Computed values

According to DFT (r2SCAN), Cu8Bi in P2_1/c has a volume of 14.2 Å³ per atom.